intermetallic PtCu₃ (Pm3̄m), +1.5% (111) biaxial strain, out-of-plane dimension fixed / DFT-PBEsol / mean nearest-neighbour distance: 2.606 Å / minimum distance from Cu to its nearest neighbors: 2.606 Å / longest center-to-vertex distance in the Cu coordination polyhedron: 2.632 Å
B3 AlSb, applied [001]–[110] shear of +5.4% / MACE-MPA-0 (machine-learned potential) / energy relative to the unstrained structure: 8.774 meV atom⁻¹ / shear stress τ: 1.727 GPa
AlPN2 (P-4m2) / DFT-PBE / calculated energy band gap: 0.00 eV
rutile GeO2 (P42/mnm), at 4 GPa / DFT-PBEsol / bulk modulus B_0: 252 GPa [lab value: GeO2 (rutile, P42/mnm) at ambient pressure: bulk modulus = 265 GPa]
cubic SrF₂ (Fm3̄m), pressurized to 6 GPa / DFT (LDA) (remark: without LO-TO splitting) / maximum zone-center phonon frequency (no LO-TO splitting): 332 cm^-1 [lab value: SrF2 (fluorite, Fm-3m) at ambient pressure: highest zone-centre phonon = 383 cm⁻¹ (300 K)]
Ti₂VCN₂ (I4/mmm) / DFT-r2SCAN / formation energy: -1.49 eV atom⁻¹
intermetallic ScAlIn₂ (P4/mmm) / PET-OMAD-S (machine-learned potential) / G_VRH: 35.35 GPa / Hill-averaged Young's modulus: 90.57 GPa / highest phonon frequency at q = 0 for the cell used in the calculation: 245.2 cm^-1 / ΔH_mix relative to ScAl₃ (Pm3̄m) and ScIn₃ (Pm3̄m): 43.68 meV atom⁻¹ / ν_H: 0.281 / isotropic aggregate V_P: 4.336 km s⁻¹
intermetallic PtAl₄ (I4/mmm) / DFT-r2SCAN / elastic constant C33: 224.1 GPa / elastic constant C44: 57.25 GPa / isotropically averaged Drude plasma energy: 7.396 eV / ab-plane unscreened plasma frequency: 8.113 eV / (ρλ)_avg over directions: 9.908 10⁻¹⁶ Ω m² / ρλ perpendicular to the c-axis: 8.247 10⁻¹⁶ Ω m²
antifluorite Li₂Se / GW (G0W0 from PBE) / calculated energy band gap: 4.40 eV
WC-type TaN, pressurized to 6 GPa / MS2 / DOS near E_F (about ±0.2 eV): 0.028 states/eV per atom
CsAu (Pm-3m), +2.4% biaxial strain in the (110) plane, other dimensions held / WC / hole effective mass (harmonic mean over directions): 0.135 m₀
potassium calcium fluoride K₂CaF₄ (I4/mmm) / DFT-PBEsol / calculated energy band gap: 5.96 eV
B1 MgO, +1.6% strain along the [001] axis, no transverse cell relaxation / rev-vdW-DF2 / electron band mass: 0.34 m₀
intermetallic W₃Mo (Pm3̄m) / DFT-PBEsol / V/N: 15.9 Å³ per atom
LiAlSi (F-43m), at 7.5 GPa / DFT-r2SCAN (remark: doubtful: the gap is so narrow that the bands may be crossed or inverted) / calculated energy band gap: 0.14 eV
GaAuPdSn (P3m1) / SevenNet-l3i5 (machine-learned potential) / elastic constant C44: 13.65 GPa / ν_H: 0.453